DFT results

Task: estimate the r2SCAN+rVV10 result for a 2D sheet of MgSnSi₂O₆ (R3) (1 layer) (remark: doubtful: it includes the strain energy of another functional's geometry).
Answer: formation energy -2.56 eV/atom

Task: estimate the DFT (r2SCAN) result for In₂TeS (Pmn2₁) (remark: doubtful: it relaxed to a cell whose proportions differ from the given one's by over 8%).
Answer: formation energy -0.52 eV/atom

Q: What does DFT (PBEsol) give for Tl₈S₂TeSe (P1̄)?
A: The formation energy is -0.27 eV/atom.

Q: What does LAK give for ZrRu2Si2 (I4/mmm)?
A: The formation energy is -0.83 eV/atom.

Task: estimate the DFT (PBEsol) result for intermetallic Sr₃MgCd₃La (I4/mmm).
Answer: formation energy -0.25 eV/atom

Q: What does PET-OMat-S (machine-learned potential) give for the titanium manganese telluride TiMnTe₈ (P422)?
A: The formation energy is -0.21 eV/atom.

Task: estimate the optB88-vdW result for the manganese zirconium tungsten oxide Mn₂ZrWO₈ (Cmmm) (remark: not the ground state; doubtful: it includes the strain energy of another functional's geometry).
Answer: formation energy -2.50 eV/atom

Task: estimate the rVV10 result for a 2D sheet of thallium gold oxide TlAu₃O₆ (C2/m) (1 layer).
Answer: formation energy -0.28 eV/atom